According to DFT-r2SCAN, a neutral vacant nickel site in cobalt nickel silicide CoNi7Si8 (P-1) has a M_tot(with vacancy) − M_tot(pristine) of 0.00 Bohr magnetons.
At the DFT-r2SCAN level, VMo2O6 (P42/mnm) shows a maximum atomic magnetic moment μ_max of 1.14 Bohr magnetons, a μ_0M_s of 0.00 T, a spin polarization ratio at the Fermi energy (absolute value) of 0.00 % and an energy of the lowest non-ferromagnetic order relative to the ferromagnetic state of -21 meV per magnetic atom.
At the r2SCANh level, PdIn14Ge6S28 (P-1) shows a volume of 22.8 Å³/atom.
At the DFT-r2SCAN level, interstitial H in CrTi5N6 (C2/m) shows an Eb of one added H atom of -2.43 eV, a change in cell volume induced by one extra hydrogen atom of 3.9 Å^3 and a change in total magnetization of the cell upon insertion of one H atom of 0.11 Bohr magnetons.
At the DFT-r2SCAN level, the (1 1 0) face of FeCo5Al4 intermetallic (P4/mmm) shows a surface energy γ of 2.33 J/m².
According to PBE0, ordered Ga0.5Al1.5O3 (R-3c) has a magnetization M of 0.00 μ_B/atom.
According to r2SCAN+rVV10, the (0001) face of aluminum titanium sulfide Al2TiS4 (P-3m1) has a surface energy γ of 0.13 J/m².
According to DFT-HSE06, ordered BeSe0.75S0.25 (P3m1) has a theoretical minimum vertical gap between the valence and conduction bands of 4.87 eV, a theoretical band gap in the presence of spin-orbit coupling of 3.90 eV, a ρ_calc of 3.87 g/cm3 and an energy above the convex hull of competing phases of 21 meV/atom.
According to DFT-r2SCAN, orthorhombic Ba2LaCu3O7 has a ΔHf of -2.03 eV/atom.
At the DFT-r2SCAN level, YZrCN (P4/mmm) shows a volume of 13.8 Å³/atom.
According to the study of adsorption in HSE06 (starting from r2SCAN's structures), the (0001) face of magnesium niobium oxide Mg5Nb4O15 (P-3) (slab: large) has an energy of adsorption of OH from the Heyd–Scuseria–Ernzerhof (HSE06) functional of 2.21 eV.
According to DFT-HSE06, the lithium scandium titanium nitride LiScTi2N4 (C2/m) has a ΔHf of -1.64 eV/atom.